{"compound": "monoclinic HfO2", "space_group": "P21/c", "system": "Mo on Hf's site, net spin 1 μB at charge +1 and 2 μB at charge 0", "method": "HSE06", "remark": "the host also self-traps holes; such values missed their lab check", "FWHM at 0 K of the luminescence from hole capture by a centre of charge 0 [eV]": 0.52}
{"compound": "4H-SiC", "space_group": "P63mc", "system": "B on Si's site next to a vacancy of Si, on the hexagonal site of Si and the hexagonal site of Si, net spin 3 μB at charge -2 and 2 μB at charge -3, in a metastable form at charge -3", "method": "r2SCAN", "remark": "the spin is unsure; the pair isn't bound at some charges; such values missed their lab check", "FWHM at 0 K of the luminescence from hole capture by a centre of charge -3 [eV]": 0.37}